Simulation summary

When a (11-20) slab of RuCu (thickness ~8 Å, Mn replacing the outermost Ru atoms) is calculated with DFT-PBEsol, the workfunction is 4.21 eV. When the (110) surface of AgCuSn (F-43m) (4.3 Å film) is calculated with DFT-r2SCAN, the workfunction is 4.28 eV. We ran DFT-r2SCAN on the (110) surface of V4Pt5Au (P4/mmm) (3.8 Å film) and found that its workfunction is 4.89 eV. We ran MS-PBEl on a (101) film of Y4ZnAl (about 10 Å thick, with Sc for the outermost Y) and found that its workfunction is 3.08 eV. We ran DFT-r2SCAN on the (001) surface of ScHfAg (Pnma) (6.0 Å film) and found that its workfunction is 3.67 eV. When the (001) surface of LiRuO$_{3}$ (No. 11) (14.2 Å thin film) is calculated with r2SCAN+rVV10, the workfunction is 6.03 eV. When the (100) surface of HfTa$_{2}$Ge$_{2}$ (No. 127) (3.5 Å thin film) is calculated with r2SCAN+SOC, the workfunction is 4.54 eV. When the (0001) surface of Pt$_{2}$Ag (No. 164) (14.0 Å thin film) is calculated with DFT-r2SCAN (remark: doubtful), the workfunction is 5.86 eV. We ran vdW-DF3-opt2 on a (110) slab of MgSc$_{3}$Ir$_{2}$ (≈9-Å-thick layer with the outermost Ir substituted by Pt, indices in the ordered crystal's lattice basis) and found that its workfunction is 3.85 eV. We ran HSE12s on the (100) surface of Ni3CuAl2 (Cmmm) (3.5 Å film) (remark: doubtful: the k-mesh, or the interpolation on it, may be too coarse) and found that its workfunction is 4.46 eV. When the (110) surface of TiTaPtAl3 (Amm2) (8.2 Å film) is calculated with r2SCAN+SOC, the workfunction is 4.24 eV. We ran DFT-PBEsol on the (100) surface of VO2 (I4/m) (5.0 Å film) and found that its workfunction is 5.31 eV. In experiments on VO2 (P21/c), the work function is 4.81 eV.